Calculated properties

Crystal  Symmetry  Case  Method  Remark  Result
cubic Ir  No. 225  uniaxial tension along [100] superimposed on a constant hydrostatic pressure of 8 GPa, other stress components relaxed, stress and strain relative to the hydrostatic state  RPBE  -  true tensile stress (at 1% tensile strain) 4.65 GPa; true tensile stress (at 2.5% tensile strain) 11.5 GPa; true tensile stress (at 5% tensile strain) 21.8 GPa; true tensile stress (at 7.5% tensile strain) 30.6 GPa; true tensile stress (at 10% tensile strain) 37.8 GPa
m-HfO2 (space group P21/c) with substitutional La at 12.5% of cation sites and F at 6.25% of anion sites  -  zero pressure, one Hf28La4O60F4 SQS  DFT (LDA)  not checked against measurements  energy relative to the polar Pca21 phase -19.9 meV per formula unit